Calculated properties

At the WC level, a (0001)-oriented surface of Pd$_2$Sn$_3$ (space group #194) (6.5 Å film) shows a DOS near E$_F$ (about ±0.2 eV) of 0.513 states/eV per atom.

According to DFT-HSE06, a (11-20)-oriented surface of BeHgZn₂S₄ (space group R3m) (7.5 Å film) has an electron affinity (EA) of 3.65 eV.

According to r²SCAN+rVV10, Pb$_4$S$_3$Se (space group #10) has a calculated largest spacing between adjacent energy levels near the Fermi level of 0.523 eV and a calculated energy separation between the highest filled and lowest empty states of 0.523 eV.

According to sX-LDA, a (1 0 0)-oriented surface of SrCaHgP$_2$ (space group #36) (8.5 Å film) has a calculated minimum vertical band gap of 0.923 eV.